| formula | system | functional | remark | result |
|---|---|---|---|---|
| cubic In2O3 | Ge–Si defect pair (Ge(In)–Si(In)), charge +2, C1 symmetry, local vibrational mode: the 2nd highest of 5 found about its light atoms, mainly a stretch of O-Si | r2SCAN meta-GGA | - | fraction of the mode's kinetic energy on one O atom 1.69 Å from the defect Si atom 0.58; kinetic energy distribution (KED) fraction for the Si atom in the defect 0.32; vibration angle of the defect's Si atom from a ⟨111⟩ direction 20 ° |
| MgF2(110) facet | ligand transfer F* + SiCl4 → Cl* + SiFCl3, which hands Cl to a top Mg atom (originally bonded to 5 F), 1.58 nm² surface cell | RPBE//r²SCAN+rVV10 | not checked against measurements; the ligand ends on another atom | energy change of reaction, separated reactants to products after desorption 0.07 eV; ΔE_des of the gaseous product -0.81 eV |
| SiO2 α-quartz (0001) surface with 9.7 geminal SiOH per square nanometre after addition of 2.8 HF per square nanometre | one impact of a neutral 25 eV Ar atom, incident along the normal, on a line that passes 1.49 Å from H 2.4 Å above the top and 1.65 Å from O 1.6 Å above the top, slab at 0 K | r2SCAN meta-GGA | not checked against measurements; a longer run might end differently; one trajectory, not a mean | total-energy difference, final state (relaxed slab, departed species at rest) minus initial state (undisturbed slab, free projectile) 1.29 eV |
| adsorbate-free monoclinic ZrO2(-111) surface | ordered monolayer of C6H6O (R-OH → RO* + H*, R = phenyl, H* on a surface anion), 1-molecule cell, 2.25 molecules/nm² | rev-vdW-DF2 | this kind of calculation missed its lab check; such changes were mostly too negative | work function change upon coating (vacuum level shift, no band bending) -0.53 eV |
| cubic Sc2O3 | Sc-site Ni (Ni(Sc)), lattice site of multiplicity 8 and Wyckoff letter a, bonded to 6 O, bond lengths averaging 2.12 Å | HSE06 hybrid DFT | a charge may not be stable; this method missed its lab check | lowest stable charge state q -2 e |
| the aqueous oxidation of the Si-H bond of Si(OSiH3)(SiH3)2-H (a cluster model of silicon's native oxide) by ClO⁻ | 3 further explicit waters, etchant at 1 mol/L, multistep oxidation | ωB97M-V/SMD//B3LYP-D4 | this method missed its lab check; no saddle was found, so a constrained structure stands in for it | electronic energy of the first transition state (Si-O bond formation) relative to the separated reactants -42.0 kJ/mol |
| F diffusion from a deeper to a shallower site at Si/Ti-terminated TiSi(210) | axes b < c < a, 1.0 F atoms/nm², from its most stable site up to 2.15 Å deep to that on the surface | r²SCAN+rVV10 + harmonic transition-state theory on rescaled rev-vdW-DF2 geometries and vibrations | not checked against measurements; a host atom moved far off its site | common logarithm of the first-order rate constant (s⁻¹) at 200 °C 8.5; common logarithm of the first-order rate constant (s⁻¹) at 300 °C 9.3; common logarithm of the first-order rate constant (s⁻¹) at 400 °C 9.8 |
| Bi at the Σ5 symmetric tilt grain boundary with [001] tilt axis and (210) GB plane in bcc Mo | replacing Mo at the grain-boundary plane, solute density 1/0.89 nm⁻² | r2SCAN meta-GGA | this method missed its lab check | segregation energy ΔE_seg from a bulk Mo substitutional site (negative if bound) -0.89 eV |